Computed values

crystal; space group; system; method; result
Ta6Ni16Ge3As4; I4/mmm; -; r²SCAN; "density 11.62 g/cm³; energy above competing phases 41 meV/atom; cohesive energy 5.35 eV/atom; states at Fermi level 0.73 per eV per atom"
Al7As4PS3; Pmc21; -; r2SCAN+rVV10; bulk modulus 59 GPa
SnVO4; Cmmm; (201) surface; r2SCAN+rVV10; work function 4.82 eV
Al4Sb2Te2Se; Cmc21; -; HSE; calculated band gap 2.45 eV
Dy2O2(O2); C2/m; -; r²SCAN; "hole self-trapping energy 0.81 eV; depth of the self-trapped hole's level 2.11 eV"
Zn5In4As4Te5; Imm2; -; HSE; calculated band gap 1.19 eV
InGaTeO6; P42nm; -; r2SCAN+rVV10; "shear modulus 91 GPa; Young's modulus 238 GPa"
Mg3Pd4Sb; Im-3m; -; r²SCAN; formation energy -0.67 eV per atom
K8Ag8Mg8HfSn7O32; P1; -; r2SCAN+rVV10; "energy above competing phases 14 meV/atom; cohesive energy 4.59 eV/atom"
Co3Mn4O14; P42/mnm; -; r2SCAN+U+rVV10; magnetic moment 0.05 μB per atom
olivine-type CaYGaO4; -; -; r²SCAN; volume 14.1 Å³ per atom
SrBiO3; P21/c; (010) surface, against: water; r²SCAN; "semilocal ionisation energy 4.87 eV; semilocal electron affinity 4.15 eV"
Lu5Pd2Au; P4/ncc; -; r²SCAN; "density 11.56 g/cm³; energy above competing phases 26 meV/atom; cohesive energy 4.88 eV/atom; states at Fermi level 0.83 per eV per atom"
Ni5RuPt4; Cmmm; interstitial H; r²SCAN; "binding energy of one added H atom -0.19 eV; volume that one added H atom takes up 1.3 Å³; change of the cell's net moment with one H atom added -1.22 μB; net moment lost on adding one H atom 1.22 μB"
Ruddlesden–Popper Sr3Sn2O7; Cmc21; -; HSE; "calculated least direct gap 4.26 eV; calculated band gap with spin-orbit coupling 4.12 eV"
Ti4Pt2C3; P4/mmm; -; r²SCAN; magnetic moment 0.00 μB per atom
Mg2SnO4; R-3m; no spin; r2SCAN+rVV10; volume 11.2 Å³ per atom
PdSbP; P213; (100) surface, sites: 2; the study of adsorption in the RPA (on RPBE's orbitals and structures); energy of CO on one atom less that at its best other site, in the RPA 0.27 eV
MgNiIr5CdB2; Cmmm; -; r2SCAN+U; volume 13.0 Å³ per atom
Ni5OF8; P-1; -; r2SCANh; magnetic moment 0.00 μB per atom
BiO(IO3); Pca21; -; r2SCAN+D4; bulk modulus 62 GPa
LaMgBePN4; P1; gap: HSE06, wavelength: 589, thickness: 500; an independent-particle absorption spectrum (r2SCAN, shifted to HSE06's gap); "calculated height of the onset of absorption above the band gap 0.24 eV; refractive index at 589 nm 2.31; birefringence at 589 nm 0.079"
LiCu3Ti2O6; C2/m; -; HSE; magnetic moment 0.00 μB per atom
FePd5; Cmmm; (010) surface; r²SCAN; work function 4.80 eV